Simulation summary

monoclinic HfO2 (P21/c), N on O's site next to Ti on Hf's site, charge 0, spin 1/2, on the O site with 3 Hf at a mean 2.08 Å, about C1 symmetry, nucleus: O with 1 Ti at 1.87 Å and 2 Hf at 2.12 to 2.19 Å, 2.65 Å from the atom with the most spin / DD-PBE0 on HSE06 geometries (remark: this charge is never the stable one) / ¹⁷O isotropic hyperfine coupling constant -13.3 MHz / ¹⁷O dipolar hyperfine coupling T (A∥ = a_iso + 2T) -9.75 MHz / eQV_zz/h at the ¹⁷O nucleus -1.46 MHz / local spin population from Voronoi analysis 0.059 electrons
alpha-aluminium oxide (R-3c, #167), C–C complex (CAl–CAl), charge +3, spin 1/2, about C1 symmetry, nucleus: O with 4 Al at 1.87 to 2.05 Å, 2.47 Å from the atom with the most spin / PBEsol on HSE06 geometries / ¹⁷O isotropic hyperfine coupling constant -10.5 MHz / ¹⁷O dipolar hyperfine coupling T (A∥ = a_iso + 2T) -25.3 MHz / eQV_zz/h at the ¹⁷O nucleus 0.97 MHz / local spin population from Voronoi analysis 0.157 electrons
baddeleyite (zirconium oxide), substitutional Mo impurity at the Zr site (MoZr), charge +1, spin 1/2, about C1 symmetry, nucleus: O with 1 Mo at 1.93 Å and 2 Zr at 2.15 to 2.24 Å, 1.93 Å from the atom with the most spin / DD-PBE0 on HSE06 geometries / ¹⁷O isotropic hyperfine coupling constant 0.38 MHz / ¹⁷O dipolar hyperfine coupling T (A∥ = a_iso + 2T) -6.53 MHz / eQV_zz/h at the ¹⁷O nucleus -3.05 MHz / local spin population from Voronoi analysis 0.031 electrons